Q: What does rev-vdW-DF2 give for Sn6C5Ge [P3m1] (remark: doubtful)?
A: The density of states within about 0.4 eV of the Fermi energy is 0.180 states/eV per atom.

Task: estimate the LAK result for HfWTi2O8 [Pm] (+0.5% biaxial strain in the (001) plane) (remark: doubtful).
Answer: density of states within about 0.4 eV of the Fermi energy 0.403 states/eV per atom

Q: What does rev-vdW-DF2 give for cobalt ditelluride (CoTe2) [Pa-3]?
A: The density of states within about 0.4 eV of the Fermi energy is 0.700 states/eV per atom and the energy difference ΔE with respect to the Pnnm phase is 3.96 meV atom⁻¹.

Task: estimate the rev-vdW-DF2 result for Tl5Te3 [I4/mcm] (+1% biaxial strain parallel to (100)).
Answer: density of states within about 0.4 eV of the Fermi energy 0.332 states/eV per atom

Q: What does LDA give for Ti3VSi8 [Amm2] (-1.6% biaxial strain parallel to (001))?
A: The density of states within about 0.4 eV of the Fermi energy is 0.358 states/eV per atom, the ΔE vs. the undeformed cell is 8.763 meV atom⁻¹ and the average in-plane stress (tensile positive) is -6.729 GPa.

Q: What does r²SCAN give for In3Al3N4Sb2 [P3m1]?
A: The density of states within about 0.4 eV of the Fermi energy is 0.178 states/eV per atom.

Task: estimate the GGA-PBE result for ZrTa2C3 [Cmcm] (remark: doubtful).
Answer: density of states within about 0.4 eV of the Fermi energy 0.289 states/eV per atom

Task: estimate the GGA-PBEsol result for Hf2TiTaO8 [P2] (remark: doubtful).
Answer: density of states within about 0.4 eV of the Fermi energy 0.312 states/eV per atom and spin polarization near the Fermi level 72.28 %

Task: estimate the r²SCAN result for Hf3TiNb2N6 [P-3m1] (+0.75% biaxial strain in the (0001) plane).
Answer: density of states within about 0.4 eV of the Fermi energy 0.354 states/eV per atom, ΔE vs. the undeformed cell 1.812 meV atom⁻¹ and average in-plane stress (tensile positive) 3.659 GPa

Q: What does r²SCAN give for RuPt5GeSi5 [Pm]?
A: The density of states within about 0.4 eV of the Fermi energy is 0.239 states/eV per atom.

Task: estimate the GGA-PBE result for KLaCrO4 [Cmmm] (collinear AFM, moments changing sign from one (001) plane to the next) (remark: doubtful).
Answer: density of states within about 0.4 eV of the Fermi energy 0.405 states/eV per atom and spin polarization near the Fermi level 4.47 %

Q: What does GGA-PBEsol give for AuMn [Pm-3m]?
A: The density of states within about 0.4 eV of the Fermi energy is 0.591 states/eV per atom, the max. Γ phonon freq. (computed cell) is 197.0 1/cm and the max. atomic spin moment ms is 3.752 μ_B.
As measured, AuMn (body-centred tetragonal, c/a < 1, P4/mmm) has an ordered moment of 4.2 μB (for Mn).

Task: estimate the r²SCAN result for Ta2WNbSe8 [P3m1] (remark: doubtful).
Answer: density of states within about 0.4 eV of the Fermi energy 0.510 states/eV per atom

Q: What does LDA give for W3MoSe3Te5 [Pm]?
A: The density of states within about 0.4 eV of the Fermi energy is 0.284 states/eV per atom.

Q: What does r²SCAN+rVV10 give for CoNi3Si8 [R-3m]?
A: The density of states within about 0.4 eV of the Fermi energy is 0.181 states/eV per atom.

Task: estimate the LDA result for Ga3B3N5As [P3m1] (-1.6% biaxial strain parallel to (0001)) (remark: doubtful).
Answer: density of states within about 0.4 eV of the Fermi energy 0.115 states/eV per atom

Task: estimate the LDA result for TaW3S8 [Cm] (-1% biaxial strain parallel to (100)) (remark: doubtful).
Answer: density of states within about 0.4 eV of the Fermi energy 0.228 states/eV per atom

Task: estimate the GGA-PBEsol result for Cr5P4I4 [P3m1] (+2% biaxial strain in the (0001) plane).
Answer: density of states within about 0.4 eV of the Fermi energy 0.331 states/eV per atom, spin polarization near the Fermi level 41.17 %, max. atomic spin moment ms 2.546 μ_B, ΔE vs. the undeformed cell 6.602 meV atom⁻¹ and average in-plane stress (tensile positive) 2.426 GPa

Task: estimate the GGA-PBEsol result for Hf5SnN6 [C2/m] (-1.2% biaxial strain in the (010) plane).
Answer: density of states within about 0.4 eV of the Fermi energy 0.291 states/eV per atom, ΔE vs. the undeformed cell 4.611 meV atom⁻¹ and average in-plane stress (tensile positive) -5.009 GPa

Q: What does GGA-PBEsol give for Co3NiSi8 [Pmmm]?
A: The density of states within about 0.4 eV of the Fermi energy is 0.264 states/eV per atom.

Q: What does GGA-PBE give for Os2B3C [Pmn21] (at 8 GPa)?
A: The density of states within about 0.4 eV of the Fermi energy is 0.354 states/eV per atom.

Task: estimate the LDA result for monoclinic tungsten(IV) oxide (lattice fixed to that of HfO2).
Answer: density of states within about 0.4 eV of the Fermi energy 0.706 states/eV per atom

Q: What does GGA-PBEsol give for PdIr2Si3 [P4mm]?
A: The density of states within about 0.4 eV of the Fermi energy is 0.482 states/eV per atom.

Task: estimate the vdW-DF result for TaNb2WC2 [P3m1].
Answer: density of states within about 0.4 eV of the Fermi energy 0.399 states/eV per atom

Q: What does LDA give for Ca3Ru2S7 [C2/m] (at p = 1 GPa)?
A: The density of states within about 0.4 eV of the Fermi energy is 0.444 states/eV per atom.

Q: What does PW91 give for Zr3VN4 [Pm-3m]?
A: The density of states within about 0.4 eV of the Fermi energy is 0.281 states/eV per atom and the max. atomic spin moment ms is 1.847 μ_B.

Task: estimate the rSCAN result for PbInO3 [Pm-3m] (remark: doubtful).
Answer: density of states within about 0.4 eV of the Fermi energy 0.704 states/eV per atom

Task: estimate the GGA-PBE result for ZnNiCo4S8 [F-43m] (remark: doubtful).
Answer: density of states within about 0.4 eV of the Fermi energy 0.525 states/eV per atom

Q: What does GGA-PBE give for Ru2IrNiSi8 [R3m]?
A: The density of states within about 0.4 eV of the Fermi energy is 0.393 states/eV per atom.

Task: estimate the SCAN result for GeSi2C2Sn [P3m1].
Answer: density of states within about 0.4 eV of the Fermi energy 0.095 states/eV per atom

Task: estimate the LAK result for KAg4In6 [P-6m2].
Answer: density of states within about 0.4 eV of the Fermi energy 0.309 states/eV per atom

Q: What does GGA-PBEsol give for TiTa2NbCo8 [P3m1]?
A: The density of states within about 0.4 eV of the Fermi energy is 1.397 states/eV per atom, the spin polarization near the Fermi level is -7.63 % and the max. atomic spin moment ms is 0.610 μ_B.